Q: What does DD-r2SCANH with spin-orbit coupling give for HfW2O8 (space group P213)?
A: The excess of the least direct gap over the band gap by DD-r2SCANH is 0.07 eV.

Q: What does DD-r2SCANH with spin-orbit coupling give for tetragonal Ba₃In₂O₆ (space group I4/mmm, No. 139)?
A: The excess of the least direct gap over the band gap by DD-r2SCANH is 0.74 eV.

Q: What does DD-r2SCANH with spin-orbit coupling give for tetragonal Ag₂AlBS₄ (space group I-4, No. 82)?
A: The excess of the least direct gap over the band gap by DD-r2SCANH is 0.18 eV.

Q: What does DD-r2SCANH with spin-orbit coupling give for tetragonal Mg₂HgCdS₄ (space group I-4, No. 82)?
A: The excess of the least direct gap over the band gap by DD-r2SCANH is 0.00 eV.

Q: What does DD-r2SCANH with spin-orbit coupling give for monoclinic ZnBeSi₂N₄ (space group Pc, No. 7)?
A: The excess of the least direct gap over the band gap by DD-r2SCANH is 0.09 eV.

Task: estimate the DD-r2SCANH with spin-orbit coupling result for Ag3Sc(PO4)2 (space group C2/m).
Answer: excess of the least direct gap over the band gap by DD-r2SCANH 0.17 eV

Q: What does DD-r2SCANH with spin-orbit coupling give for tetragonal Ba₂HfTiO₆ (space group P4mm, No. 99)?
A: The excess of the least direct gap over the band gap by DD-r2SCANH is 0.05 eV.

Task: estimate the DD-r2SCANH with spin-orbit coupling result for cubic copper(I) tetracyanoborate (CuBC₄N₄) (space group P-43m, No. 215).
Answer: excess of the least direct gap over the band gap by DD-r2SCANH 0.15 eV

Q: What does DD-r2SCANH with spin-orbit coupling give for triclinic In₃AsSe₆ (space group P-1, No. 2)?
A: The excess of the least direct gap over the band gap by DD-r2SCANH is 0.51 eV.

Task: estimate the DD-r2SCANH with spin-orbit coupling result for alpha-stannous selenide (space group Pnma, No. 62).
Answer: excess of the least direct gap over the band gap by DD-r2SCANH 0.29 eV

Task: estimate the DD-r2SCANH with spin-orbit coupling result for cubic magnesium polonide (MgPo) (space group F-43m, No. 216).
Answer: excess of the least direct gap over the band gap by DD-r2SCANH 0.00 eV

Q: What does DD-r2SCANH with spin-orbit coupling give for orthorhombic Cd₄OS₃ (space group Pmn2₁, No. 31)?
A: The excess of the least direct gap over the band gap by DD-r2SCANH is 0.00 eV.

Q: What does DD-r2SCANH with spin-orbit coupling give for monoclinic In₅As₃S₃ (space group Cm, No. 8)?
A: The excess of the least direct gap over the band gap by DD-r2SCANH is 0.00 eV.

Task: estimate the DD-r2SCANH with spin-orbit coupling result for monoclinic Cu₂In₂SeS₃ (space group C2, No. 5).
Answer: excess of the least direct gap over the band gap by DD-r2SCANH 0.00 eV

Task: estimate the DD-r2SCANH with spin-orbit coupling result for tetragonal Ag₂BeSiTe₄ (space group I-4, No. 82).
Answer: excess of the least direct gap over the band gap by DD-r2SCANH 0.15 eV

Task: estimate the DD-r2SCANH with spin-orbit coupling result for monoclinic BiCuO₂ (space group P2₁/m, No. 11).
Answer: excess of the least direct gap over the band gap by DD-r2SCANH 0.32 eV

Task: estimate the DD-r2SCANH with spin-orbit coupling result for tetragonal CsZn₄P₃ (space group P4/mmm, No. 123).
Answer: excess of the least direct gap over the band gap by DD-r2SCANH 0.00 eV

Q: What does DD-r2SCANH with spin-orbit coupling give for SrCaSi (space group Pnma)?
A: The excess of the least direct gap over the band gap by DD-r2SCANH is 0.02 eV.

Q: What does DD-r2SCANH with spin-orbit coupling give for cubic NaLaFeH₆ (space group F-43m, No. 216)?
A: The excess of the least direct gap over the band gap by DD-r2SCANH is 0.14 eV.

Q: What does DD-r2SCANH with spin-orbit coupling give for monoclinic copper diphosphide (CuP₂) (space group P2₁/c, No. 14)?
A: The excess of the least direct gap over the band gap by DD-r2SCANH is 0.01 eV.

Q: What does DD-r2SCANH with spin-orbit coupling give for monoclinic scandium orthoniobate (ScNbO₄) (space group C2/c, No. 15)?
A: The excess of the least direct gap over the band gap by DD-r2SCANH is 0.15 eV.

Task: estimate the DD-r2SCANH with spin-orbit coupling result for monoclinic strontium metagermanate (SrGeO₃) (space group P2₁/c, No. 14).
Answer: excess of the least direct gap over the band gap by DD-r2SCANH 0.02 eV

Q: What does DD-r2SCANH with spin-orbit coupling give for orthorhombic La₃GaO₆ (space group Cmc2₁, No. 36)?
A: The excess of the least direct gap over the band gap by DD-r2SCANH is 0.13 eV.

Task: estimate the DD-r2SCANH with spin-orbit coupling result for hexagonal perovskite Ba₅Nb₄O₁₅.
Answer: excess of the least direct gap over the band gap by DD-r2SCANH 0.02 eV